DFT results

Q: What does linear response in r2SCAN give for MgNbB$_4$ (P6/mmm) (spin-orbit: if heavy)?
A: The electron-phonon coupling constant λ is 0.64.

Q: What does r2SCANh give for Cu$_6$TiSi$_2$S$_9$ (Imm2)?
A: The computed E$_g$ is 1.33 eV.

Q: What does Boltzmann equation in r2SCAN+rVV10 give for Cs$_2$BeSnTe$_4$ (Fddd) (temperature: 300)?
A: The r²SCAN+rVV10 κ$_l$,avg at room temperature is 0.32 W/mK, the lowest directional κ$_L$ at room temperature (r2SCAN, phonon BTE) is 0.22 W/mK, the highest-to-lowest directional ratio of lattice thermal conductivity κ$_l$ at room temperature obtained by solving the BTE with r2SCAN force constants is 2.26, the mean fractional phonon linewidth at room temperature from r²SCAN Boltzmann transport calculations is 5.20 % and the relative coherence contribution to the lattice thermal conductivity at room temperature (BTE, r2SCAN) is 30.86 %.

Q: What does AMSET without the carriers' screening of phonons (r2SCAN's bands fitted to HSE06's, with spin-orbit coupling) give for BiGa$_2$Ge$_4$SbTe$_{12}$ (P1) (temperature: 600, bands: hse06, carriers: holes, doping: 19)?
A: The Fröhlich scattering fraction for holes in the impurity-free crystal at 600 K is 84 %, the Fröhlich scattering rate for holes in the pristine material at 600 K is 178.7 per ps, the AMSET electrical conductivity at 600 K for a hole concentration of 10¹⁹ cm⁻³ is 8 S/cm and the AMSET thermopower at 600 K for 10¹⁹ cm⁻³ hole doping is 497 μV/K.

Q: What does r2SCAN with the gap of G₀W₀@r2SCAN, with independent particles give for δ-BiB$_3$O$_6$ (gap: G0W0)?
A: The largest principal refractive index in the long-wavelength limit is 1.97 and the E$_0$ (Wemple-DiDomenico model) is 10.7 eV.

Q: What does r2SCAN meta-GGA give for Sr$_2$Rh$_4$IrB$_4$ (Fmmm)?
A: The density is 8.72 g/cm³, the energy relative to competing phases is 4 meV/atom, the cohesive energy (E$_{coh}$) is 5.85 eV/atom and the electronic DOS g(E$_F$) is 0.37 per eV per atom.

Q: What does r2SCAN+rVV10 give for TlAgBi$_2$SnSe$_2$S$_3$ (R3m)?
A: The formation enthalpy is -0.41 eV/atom.

Q: What does HSE06 hybrid DFT give for AgCuB$_2$S$_4$ (I$\bar{4}$)?
A: The computed minimum vertical gap between the valence and conduction bands is 3.04 eV and the computed band gap with SOC is 2.90 eV.

Task: estimate the r2SCAN meta-GGA result for PtI$_2$ (Cmce).
Answer: net magnetization 0.00 μB per atom

Q: What does HSE06 hybrid DFT give for Mo$_2$Te$_3$Se (Pm)?
A: The computed minimum vertical gap between the valence and conduction bands is 1.48 eV and the computed band gap with SOC is 1.19 eV.

Task: estimate the DD-r2SCANH with spin-orbit coupling result for YBiO4 (C2/c).
Answer: DD-r²SCANH E$_g$(min. direct) − E$_g$(fundamental) 0.29 eV

Task: estimate the Boltzmann equation in the hybrid HSE06 result for CuPN2 (I-42d) (temperature: 300).
Answer: mean phonon thermal conductivity at room temperature from Boltzmann transport with the HSE06 hybrid functional 18.60 W/mK, phonon thermal conductivity κ$_{ph}$ at room temperature in the direction of poorest heat conduction, calculated with HSE06 17.0 W/mK, anisotropy factor κ$_{lat}$(max)/κ$_{lat}$(min) at room temperature from the BTE with the HSE06 hybrid functional 1.23, average phonon linewidth as a percentage of frequency at room temperature from a BTE calculation at the HSE06 level 2.15 % and relative weight of the Wigner coherence term in κ$_{lat}$ at room temperature (BTE with the HSE06 hybrid functional) 1.80 %

Q: What does r2SCAN meta-GGA give for ZnB4Se3 (P-43m)?
A: The density is 5.02 g/cm³, the energy relative to competing phases is 965 meV/atom and the cohesive energy (E$_{coh}$) is 3.63 eV/atom.

Task: estimate the HSE06 hybrid DFT result for Ag$_6$SiO$_4$(SO$_4$) (I4$_1$/amd).
Answer: computed minimum vertical gap between the valence and conduction bands 0.90 eV

Task: estimate the perturbation theory (r2SCAN) result for Tl2InGaTe4 (I-42m) (temperature: 600, bands: hse06, carriers: electrons, doping: 19).
Answer: high-frequency dielectric constant used as input to AMSET 11.4

Task: estimate the r2SCAN meta-GGA result for HgGa$_2$SiSb$_4$ (I$\bar{4}$2m).
Answer: formation enthalpy -0.06 eV/atom

Q: What does PBE0 give for La2MgO4 (Cmce) (remark: without LO-TO splitting)?
A: The highest-frequency Γ mode without LO–TO splitting is 676 cm⁻¹.

Q: What does r2SCAN meta-GGA give for Mg$_3$W$_2$Mo$_3$N$_{10}$ (Cmcm) (remark: the magnetic order is undecided)?
A: The net magnetization is 0.05 μB per atom.

Q: What does r2SCAN meta-GGA give for OsAs$_3$ (Im$\bar{3}$)?
A: The net magnetization is 0.00 μB per atom.

Task: estimate the phonons at Γ and the response to a field (r2SCAN) result for Ra$_3$GaN$_3$ (Pnma) (temperature: 900, bands: hse06, carriers: electrons, doping: 19).
Answer: static relative permittivity supplied to AMSET 18.5 and effective PO phonon energy ħω_PO 32 meV

Q: What does r2SCAN+U give for MgMnF$_4$ (P2/c) (remark: without scattering by spins)?
A: The κ$_L$ along a at room temperature (BTE, r2SCAN+U) is 5.76 W/mK, the κ$_{lat}$,b (300 K, BTE, r²SCAN+U) is 5.75 W/mK, the phonon thermal conductivity in the c direction at room temperature from the BTE with r2SCAN+U force constants is 6.79 W/mK, the r2SCAN+U Boltzmann-transport lattice thermal conductivity κ$_l$ along the highest-κ direction at room temperature is 6.81 W/mK and the directionally averaged isotopically pure lattice thermal conductivity κ$_{lat}$ at room temperature from the Boltzmann transport equation with r²SCAN+U is 6.11 W/mK.

Q: What does r2SCAN meta-GGA give for TbVB$_4$ (Pbam)?
A: The formation enthalpy is -0.77 eV/atom.

Q: What does r2SCAN meta-GGA give for YScTi$_2$B$_8$ (P6/mmm)?
A: The density is 4.51 g/cm³, the energy relative to competing phases is 18 meV/atom, the cohesive energy (E$_{coh}$) is 6.49 eV/atom and the electronic DOS g(E$_F$) is 0.23 per eV per atom.

Task: estimate the HSE06 hybrid DFT result for La$_3$Sc$_5$O$_{12}$ (Ia$\bar{3}$d).
Answer: computed minimum vertical gap between the valence and conduction bands 5.23 eV, computed band gap with SOC 5.22 eV, density 4.88 g/cm³ and energy relative to competing phases 70 meV/atom

Task: estimate the strained cells' stresses (r2SCAN) result for Ag2CdGeS4 (I-42m) (temperature: 900, bands: hse06, carriers: holes, doping: 19).
Answer: longitudinal modulus C$_L$ as entered in AMSET 83 GPa

Task: estimate the r2SCAN meta-GGA result for Ba3PbRuO6 (R-3c).
Answer: highest magnetic moment on any atom 1.09 μ_B, magnetization 0.00 T and E(lowest non-FM order) − E(FM) -2 meV per magnetic atom

Task: estimate the r2SCAN+rVV10 result for a (10$\bar{1}$1)-oriented surface of Y$_4$NiRh$_3$BiTe$_3$ (R3m) (spin-restricted) (remark: may be polar).
Answer: surface energy 1.28 J/m2

Task: estimate the r2SCAN+U result for SrPbMnUO6 (Pc) (remark: the magnetic order is undecided).
Answer: net magnetization 0.50 μB per atom

Task: estimate the GGA-PBEsol result for Y5NbMo2O16 (P2/c).
Answer: net magnetization 0.00 μB per atom

Q: What does r2SCAN meta-GGA give for PrB2C2 (P4/mbm)?
A: The density is 5.48 g/cm³, the energy relative to competing phases is -97 meV/atom and the electronic DOS g(E$_F$) is 0.19 per eV per atom.

Task: estimate the HSE06+D3 result for Mg$_2$As$_2$Te$_2$S$_3$ (P$\bar{3}$m1).
Answer: computed E$_g$ 1.42 eV

Task: estimate the r2SCAN meta-GGA result for ScMgRuH$_6$ (F$\bar{4}$3m).
Answer: formation enthalpy -0.43 eV/atom